Calculated properties

Task: estimate the r2SCAN+rVV10 result for Rb3HCl2 in P-3m1.
Answer: mean atomic volume 32.4 Å3/atom

Q: What does r²SCAN give for ordered Hg0.2Cd0.8O in I4/m?
A: The Vzz at the Cd nucleus is 2.53 ×10²¹ V/m² and the η of the EFG at Cd is 0.88.

Q: What does r²SCAN give for zinc rhodium fluoride (ZnRhF7) in Imma?
A: The average Bader charge of Zn is 1.58 e, the average Bader charge of Rh is 2.28 e and the average Bader charge of F is -0.55 e.

Task: estimate the r²SCAN result for intermetallic BaAgZnIn2 in Imm2.
Answer: ħω_p (intraband, unscreened) 4.44 eV, minimum unscreened ħω_p over polarizations 4.19 eV, lowest volume plasmon energy Ep 10.29 eV, −ε1/ε2 at 633 nm 0.12, solar-weighted absorptance of an optically thick sample 39 % and T_lum (film thickness 10 nm) 24 %